* Be1 Hg1 S2 (#8), -0.75% (001) biaxial strain: r2SCAN lattice constant a 12.34 angstrom, lattice constant b 3.677 angstrom, cell length c 6.818 angstrom, mass density 5.932 g/cm3, avg. NN distance r_NN 2.211 angstrom, minimum first-shell distance around Hg 2.499 angstrom
* Al2 Bi1 La1 O6 (#44), uniaxially strained by -1.5% along [100]: HSE06 lattice constant a 5.285 angstrom, lattice constant b 7.564 angstrom, cell length c 5.418 angstrom, mass density 7.633 g/cm3, avg. NN distance r_NN 1.975 angstrom, minimum first-shell distance around Bi 2.346 angstrom
* Ga1 Si1 Ti1 (#63), +1.2% (001) biaxial strain: r2SCAN lattice constant a 3.689 angstrom, lattice constant b 13.76 angstrom, cell length c 3.590 angstrom, mass density 5.310 g/cm3, avg. NN distance r_NN 2.548 angstrom, minimum first-shell distance around Ga 2.575 angstrom
* O4 Sc1 Ta1 (#119): r2SCAN lattice constant a 3.933 angstrom, cell length c 10.28 angstrom, mass density 6.057 g/cm3, avg. NN distance r_NN 1.994 angstrom, minimum first-shell distance around Sc 2.054 angstrom, d_max from Sc to its first coordination shell 2.245 angstrom